methylated amorphous SiO2 (a model of SiOCH), with 2.8 Si-CH3 and 1.4 OH per nm², 1-hexene adsorbed, 1.45 nm² cell; transition-state theory on rev-vdW-DF2//r2SCAN+rVV10 (remark: not checked against measurements; one patch of a glass that a learned potential made; the slab may have a lower form); Ea(molecular desorption, 250 °C) in the Arrhenius rate law: 0.52 eV; common logarithm of k_des in s⁻¹ for the molecularly adsorbed species leaving intact at 150 °C: 10.8; common logarithm of k_des in s⁻¹ for the molecularly adsorbed species leaving intact at 250 °C: 12.0; common logarithm of k_des in s⁻¹ for the molecularly adsorbed species leaving intact at 350 °C: 12.8